DFT results

formula & space group & theory & result \\
\hline
MnPt2Ag & P4/mmm & r2SCAN & worst-axis resistivity scaling figure of merit ρ0 × λ 18.6 ×10⁻¹⁶ Ω m² \\
AgPdPt6 & Amm2 & r2SCAN & worst-axis resistivity scaling figure of merit ρ0 × λ 7.95 ×10⁻¹⁶ Ω m² \\
Ga2InSn2 & P4/mbm & r2SCAN & worst-axis resistivity scaling figure of merit ρ0 × λ 11.5 ×10⁻¹⁶ Ω m² \\
Ga4Ir3MgSr2 & P-4m2 & r2SCAN & worst-axis resistivity scaling figure of merit ρ0 × λ 29.1 ×10⁻¹⁶ Ω m² \\
CuFe4Zn4 & I4/mmm & r2SCAN & worst-axis resistivity scaling figure of merit ρ0 × λ 13.0 ×10⁻¹⁶ Ω m²; current spin polarisation P 65 % \\
Au3GaSi & Cmcm & r2SCAN & worst-axis resistivity scaling figure of merit ρ0 × λ 35.5 ×10⁻¹⁶ Ω m² \\
Co2Sb2Y & P4/nmm & r2SCAN & worst-axis resistivity scaling figure of merit ρ0 × λ 22.9 ×10⁻¹⁶ Ω m²; current spin polarisation P 27 % \\
Ga2InZn2 & P4/mbm & r2SCAN & worst-axis resistivity scaling figure of merit ρ0 × λ 7.48 ×10⁻¹⁶ Ω m² \\
MgV2Ga4 & I4/mmm & r2SCAN & worst-axis resistivity scaling figure of merit ρ0 × λ 45.4 ×10⁻¹⁶ Ω m² \\
Hf2RhRu & Pmma & r2SCAN & worst-axis resistivity scaling figure of merit ρ0 × λ 11.3 ×10⁻¹⁶ Ω m² \\
Al3Cu2FeHf2Zr & Amm2 & r2SCAN & worst-axis resistivity scaling figure of merit ρ0 × λ 29.1 ×10⁻¹⁶ Ω m² \\
LaPt3In3 & P63/m & r2SCAN & worst-axis resistivity scaling figure of merit ρ0 × λ 29.3 ×10⁻¹⁶ Ω m² \\
GaNi12Sb3 & P4/mmm & r2SCAN & worst-axis resistivity scaling figure of merit ρ0 × λ 34.0 ×10⁻¹⁶ Ω m² \\
Cr5Mo11 & Pm & r2SCAN & worst-axis resistivity scaling figure of merit ρ0 × λ 18.4 ×10⁻¹⁶ Ω m²; current spin polarisation P 12 % \\
GdFe2GeP & I4mm & r2SCAN & worst-axis resistivity scaling figure of merit ρ0 × λ 43.2 ×10⁻¹⁶ Ω m² \\
Al3Au4La2Sn & P-4m2 & r2SCAN & worst-axis resistivity scaling figure of merit ρ0 × λ 19.0 ×10⁻¹⁶ Ω m² \\